Simulation summary

GGA-PBEsol run on RbAmO2F2 (11-20) (#166), 8.5 Å film finished: total magnetic moment per atom = 0.67 μB/atom
N12-SX run on MgInVCl6 (11-20) (#149), 12.6 Å film finished: total magnetic moment per atom = 0.22 μB/atom
HSE run on CoAl5 (10-10) (#164), 4.9 Å film (remark: doubtful) finished: total magnetic moment per atom = 0.29 μB/atom
BEEF-vdW run on U2Ir2Sn (100) (#127), 7.6 Å film finished: total magnetic moment per atom = 0.75 μB/atom
HISS run on VNbO4 (#35) finished: total magnetic moment per atom = 0.33 μB/atom
r²SCAN run on MgCo3Al2, thin (110)-oriented layer, about 8 Å thick, with Ga for the outermost Al finished: total magnetic moment per atom = 0.67 μB/atom
GGA-PBEsol run on Ti4NbGa3 (101) (#140), 11.2 Å film finished: total magnetic moment per atom = 0.11 μB/atom
GGA-PBEsol run on chromium(III) oxide (Cr2O3) (#71) (remark: not the ground state) finished: total magnetic moment per atom = 1.19 μB/atom
GGA-PBEsol run on Ti2VGe2 (100) (#127), 9.8 Å film finished: total magnetic moment per atom = 0.24 μB/atom
GGA-PBEsol run on RbK2OsO4 (#119) finished: total magnetic moment per atom = 0.12 μB/atom
r²SCAN run on La2FePdO6 (R-3), (11-20) surface, 5.6 Å film (remark: not the ground state) finished: total magnetic moment per atom = 0.40 μB/atom
GGA-PBEsol run on Cs2TlVF6, thin (110)-oriented layer, about 13 Å thick, with Cl for the outermost F finished: total magnetic moment per atom = 0.20 μB/atom
r²SCAN run on MnNi3Ga2 (P-3m1), (10-10) surface, 3.5 Å film finished: total magnetic moment per atom = 0.76 μB/atom
GGA-PBEsol run on manganese metal (Mn) (#223), (111) surface plane, 4.1 Å film (remark: doubtful) finished: total magnetic moment per atom = 1.55 μB/atom
LDA run on UPtIn (10-10) (#189), 12.6 Å film (remark: doubtful) finished: total magnetic moment per atom = 0.29 μB/atom
r²SCAN+SOC run on Rb2ReI6 (111) (#225), 6.5 Å film (remark: not the ground state) finished: total magnetic moment per atom = 0.33 μB/atom
GGA-PBEsol run on PdNi2 (P-3m1), (10-10) surface, 6.7 Å film finished: total magnetic moment per atom = 0.58 μB/atom
GGA-PBEsol run on TiVO4 (010) (#11), 11.0 Å film finished: total magnetic moment per atom = 0.17 μB/atom
GGA-PBEsol run on TiIn, thin (001)-oriented layer, about 10 Å thick ({10-10} on the underlying hexagonal axes), with Au for the outermost In finished: total magnetic moment per atom = 0.37 μB/atom
GGA-PBEsol run on Rh3Co7 (Amm2), (110) surface, 7.8 Å film finished: total magnetic moment per atom = 1.47 μB/atom
HSE run on Fe8Ir (#12) finished: total magnetic moment per atom = 2.61 μB/atom
GGA-PBEsol run on L12 VPd3 (111), 6.6 Å film (remark: doubtful: the cells may be in different spin or electronic states, so their differences needn't come from the stated change) finished: total magnetic moment per atom = 0.15 μB/atom
LDA run on TiAgIn (001) (#12), 9.6 Å film (remark: doubtful: a label or description may not fit the structure that was computed) finished: total magnetic moment per atom = 0.28 μB/atom
r²SCAN run on HfFeGe (#139) finished: total magnetic moment per atom = 0.69 μB/atom
optB86b-vdW run on B1 plutonium monoantimonide (001), 12.3 Å film finished: total magnetic moment per atom = 2.51 μB/atom
GGA-PBEsol run on Fe4Pt5 (110) (#139), 17.0 Å film finished: total magnetic moment per atom = 1.48 μB/atom
MGGAC run on Fe5Al6 (001) (#71), 17.7 Å film finished: total magnetic moment per atom = 0.83 μB/atom
LDA run on SrCeI4 (100) (#15), 8.3 Å film finished: total magnetic moment per atom = 0.21 μB/atom
r²SCAN+SOC run on plutonium oxyfluoride (PuOF) (#129), (100) surface plane, 7.8 Å film finished: total magnetic moment per atom = 1.62 μB/atom
HSE run on CsCl-type neptunium arsenide (#221) finished: total magnetic moment per atom = 1.98 μB/atom
optB86b-vdW run on MnSn (10-11) (#191), 4.2 Å film finished: total magnetic moment per atom = 1.76 μB/atom
r²SCAN run on Mn3Ga2Al (Cmmm), (010) surface, 11.4 Å film finished: total magnetic moment per atom = 1.58 μB/atom